{"formula": "isolated TiO2(101) slab of 4 cation layers cleaved from bulk anatase (I41/amd)", "case": "4 adsorbed HF per face in a 2×1 cell (39 Å²)", "xc": "r2SCAN+rVV10", "remark": "not checked against measurements", "surface energy (mean of both faces, relative to the crystal and free HF at 0 K) [J/m2]": -1.04, "energy change from the bare film (per HF taken up, negative if favorable) [eV]": -1.135}
{"formula": "a free-standing (112) film of 8 cation layers cut from tetragonal (P42/nmc) HfO2", "case": "indexed on a 3.6 × 3.6 × 5.2 Å cell, with 2 × (O replaced by 2 F) on each face per 36 Å² cell", "xc": "PBEsol on r2SCAN+rVV10 geometries", "remark": "not checked against measurements; it may have no barrier to the lower form; only metastable", "surface energy (mean of both faces, relative to the crystal and free HF and H2O at 0 K) [J/m2]": -0.55, "energy relative to the bulk monoclinic (P21/c) phase and free HF and H2O at 0 K [meV per cation]": -22.5, "energy change from the bare film (per O replaced by 2 F, taking up HF and giving off H2O, negative if favorable) [eV]": -2.563, "magnitude of the difference between its faces' vacuum levels [eV]": 0.03}
{"formula": "a free-standing (010) film of 6 cation layers cut from polar orthorhombic (Pca21) ZrO2", "case": "polar axis c, with 1 × (O added as a peroxide) on each face per 27 Å² cell", "xc": "PBEsol on r2SCAN+rVV10 geometries", "remark": "not checked against measurements", "surface energy (mean of both faces, relative to the crystal and free O2 at 0 K) [J/m2]": 1.78, "energy relative to the bulk monoclinic (P21/c) phase and free O2 at 0 K [meV per cation]": 548.3, "energy of the crystal that it was cut from relative to the bulk monoclinic (P21/c) phase [meV per cation]": 52.3, "energy change from the bare film (per O added as a peroxide, taking up O2, negative if favorable) [eV]": 0.116, "magnitude of the difference between its faces' vacuum levels [eV]": 0.00}
{"formula": "vacuum-separated Hf0.5Zr0.5O2 (110) slab containing 5 cation planes and constructed from the non-centrosymmetric orthorhombic structure (space group Pca2_1)", "case": "adsorbate-free, polar along c, Hf and Zr ordered in alternate layers", "xc": "one-shot HSE06 on r2SCAN+rVV10 orbitals and geometries", "remark": "not checked against measurements", "surface energy (mean of both faces) [J/m2]": 1.69, "energy relative to the bulk monoclinic (P21/c) phase [meV per cation]": 844.7, "energy of the crystal that it was cut from relative to the bulk monoclinic (P21/c) phase [meV per cation]": 66.7}